Computed values

Compound; Space group; Case; Method; Theoretical smallest direct gap [eV]
BaPbBO3Br; P3; +2.4% biaxial strain in the (0001) plane, other dimensions held; hybrid DFT (HSE06); 5.249